First-principles data

DFT-r2SCAN gives orthorhombic Ni2GaO4 (space group Imma) a formation enthalpy of -1.47 eV atom⁻¹.

DFT-r2SCAN gives rhombohedral Ca2Ti3N5 (space group R-3m) a formation enthalpy of -1.68 eV atom⁻¹.

HSE06+D3 predicts that tetragonal LiSrAgSiS4 (space group I-4) has a formation enthalpy of -1.32 eV atom⁻¹.

DFT-r2SCAN predicts that cubic ordered In0.75Al0.25P (space group P-43m) has a formation enthalpy of -0.46 eV atom⁻¹.

DFT-r2SCAN predicts that cubic columbium carbide has a formation enthalpy of -0.64 eV atom⁻¹. As measured, it has a formation enthalpy of -33 kcal/mol (NaCl type, 298 K).

DFT-r2SCAN predicts that rhombohedral ordered In0.5Ga1.5O3 (space group R3) has a formation enthalpy of -1.97 eV atom⁻¹.

DFT-r2SCAN gives rhombohedral BaBiO3 (space group R-3) a formation enthalpy of -1.99 eV atom⁻¹.

r2SCAN+rVV10 predicts that tetragonal Ba7(O2)8 (space group I4/mmm) has a formation enthalpy of -1.91 eV atom⁻¹.

r2SCAN+rVV10 predicts that PbTe2 (space group Pa-3) has a formation enthalpy of -0.26 eV atom⁻¹.

r2SCAN+rVV10 predicts that KLiBa2Ag2Te6 (space group Pmmn) has a formation enthalpy of -1.09 eV atom⁻¹.

DFT-HSE06 gives rhombohedral ordered Ge0.5Si0.5 (space group R-3m) a formation enthalpy of 0.01 eV atom⁻¹.

DFT-r2SCAN predicts that O'3-NaNiO2 (space group C2/m) has a formation enthalpy of -1.40 eV atom⁻¹.